When the Ag3BaSb2(110) surface (C2/m) (4.4 Å thick layer) is calculated with hybrid DFT (HSE06), the theoretical band gap Eg is 0.32 eV.

We ran DFT (r2SCAN) on the (100) surface of TiPt (Pnma) (10.1 Å film) and found that its workfunction is 3.87 eV.

We ran PBEsol+DMFT on Cs2V5O13 (I4mm) and found that its maximum PM-phase persistent d-shell moment is 0.887 μB and its largest instantaneous d-shell moment m_inst is 1.623 μB.

We ran DFT (r2SCAN) on the (100) surface of Ru2PtAl3 (Cmmm) (8.4 Å film) and found that its surface formation energy is 2.42 J/m2.

We ran r2SCAN+SOC on the (001) surface of Hf2Nb2C3 (C2/m) (10.7 Å film) and found that its workfunction is 3.57 eV.

When the InNaSe2(11-20) surface (R-3m) (9.9 Å thick layer) is calculated with PBEsol+D3 (remark: doubtful: it includes the strain energy of another functional's geometry), the surface formation energy is 0.65 J/m2.

When a neutral S vacancy (site 1 of 2) in La5AgS8 (I-4) (28-atom cell, from the pure elements) is calculated with DFT (PBEsol), the formation energy is 2.85 eV.

When the (010) surface of Pd4Au3Sn2 (C2/m) (4.1 Å film) is calculated with DFT (PBEsol), the workfunction is 4.88 eV.

We ran hybrid DFT (HSE06) on lead on the aluminum site in AlCTa2 MAX phase (1/8 substitution) and found that its ΔE_sub is 1.88 eV.

We ran DFT (r2SCAN) on neutral antisite rhodium on the iron sublattice in FeNi2Rh (P4/mmm) (32-atom host supercell, chemical potentials taken from the elemental phases) and found that its formation energy is 0.83 eV.

When Co17Sb (Amm2) (closely spaced dopants) is calculated with DFT (r2SCAN), the shortest Sb–Sb distance is 2.850 Å.

When silver on the zinc site (site 5 of 7) in HfMgZn11 (P-1) (1/22 substitution) is calculated with PET-OMat-S (machine-learned potential), the ΔE_sub is 0.03 eV.